{"formula": "amorphous InGaZnO₄ with a low mass density of 5.24 g cm⁻³", "case": "O atom (bonded to 1 In and 2 Ga; 3.35 Å from the defect) at an O vacancy holding two H (charge +2; as one H on metal and a hydroxyl; the missing O was bonded to 2 Ga and 2 Zn; nearest metals Ga at 1.8 Å, Ga at 1.9 Å, Zn at 2.6 Å, Zn at 3.4 Å and Zn at 3.6 Å)", "xc": "DFT-r2SCAN", "remark": "such values missed their lab check; a learned potential made the glass; includes a lasting rearrangement of the glass", "¹⁷O C_Q [MHz]": 5.75, "electric field gradient asymmetry parameter": 0.12}